When CuPd2Ta in P4/mmm is calculated with PBEsol+DMFT, the largest long-lived d-shell local moment in the paramagnetic state is 0.010 μ_B, the instantaneous d-shell moment (maximum over sites) is 0.731 μ_B and the mass enhancement factor is 1.012.
When a slab cut parallel to the (110) plane of Al7Ag3 (about 12 Å thick ({551} on the underlying cubic axes), with Co for the outermost Al) is calculated with DFT-PBEsol, the density of electronic states g(E) within roughly 0.2 eV on either side of the Fermi level is 0.567 states/eV per atom, the spin polarization ratio near the Fermi energy is -26.17 % and the maximum spin magnetic moment on a single atom is 0.992 μ_B.
We ran HSE12 on Ni3CoFe in P3m1 and found that its density of electronic states g(E) within roughly 0.4 eV on either side of the Fermi level is 0.359 states/eV per atom, its spin polarization ratio near the Fermi energy is -46.12 % and its maximum spin magnetic moment on a single atom is 3.147 μ_B.
When a germanium substitutional on gallium in GaAgSTe in Cc (1 in 8) is calculated with PET-MAD-S 1.6 (machine-learned potential), the energy of substitution is 1.61 eV.
We ran HSE03 on In4CuAg in Fmmm and found that its density of electronic states g(E) within roughly 0.4 eV on either side of the Fermi level is 0.320 states/eV per atom.
We ran WC on SrZnSn2 in P21/m and found that its formation enthalpy is -0.44 eV atom⁻¹.
When a neutral cesium-site vacancy in LaCsTe2 in R-3m (28-atom cell, from the pure elements) is calculated with r2SCAN+D3(BJ)-ATM, the E_f is 3.51 eV.
When CoW3Mo2Ta6 in Immm is calculated with optB88-vdW (remark: doubtful: it includes the strain energy of another functional's geometry), the mixing energy relative to Ta6Mo5Co and Ta6W5Co in the Immm structure is 4.586 meV atom⁻¹.
We ran SOGGA on a nickel substitutional on cobalt in CoW in P63/mmc (1 in 18) and found that its energy of substitution is 0.13 eV.
We ran DFT-r2SCAN on an In2AgCa3(110) slab in P4/mmm (7.8 Å film) (remark: doubtful) and found that its density of electronic states g(E) within roughly 0.2 eV on either side of the Fermi level is 0.559 states/eV per atom.
We ran r2SCAN+SOC on a Ta4HfSi3(101) slab in I4/mcm (9.0 Å film) and found that its vacuum work function is 4.12 eV.
When a neutral palladium-site vacancy in BiPdTi6 in Pm-3 (32-atom cell) is calculated with DFT-r2SCAN, the density of electronic states g(E) within roughly 0.4 eV on either side of the Fermi level is 1.146 states/eV per atom.